La2Pd6Si [P-3m1] / DFT-r2SCAN / formation energy -0.9 eV/atom
Ti4ZnBi [Cmmm] / DFT-r2SCAN / log moment slope with log volume 3.13 / hydrostatic bulk modulus 103 GPa
Ca3Ag2Au [P4/mmm] / DFT-r2SCAN / absorption of a small sphere in water (400 to 700 nm) 45 μm²/μm³ / absorption of a small sphere in water (700 to 1350 nm) 7.1 μm²/μm³
Sr3Ag2Al9 [Immm] / DFT-r2SCAN / interband ε2 (0.5 eV) 46 / interband ε2 (0.75 eV) 40 / interband ε2 (1 eV) 35 / interband ε2 (1.25 eV) 42 / interband ε2 (1.5 eV) 40 / interband ε2 (2 eV) 26